Computed values

Task: estimate the rev-vdW-DF2 result for the elementary step *NO → *N + *O on Ru(0001) (remark: not checked against measurements).
Answer: ΔrE for separately adsorbed species -2.35 eV